Calculations on NiSnF6·6H2O (space group R-3) with r²SCAN+U+rVV10 yield a density ρ of 2.53 g/cm3.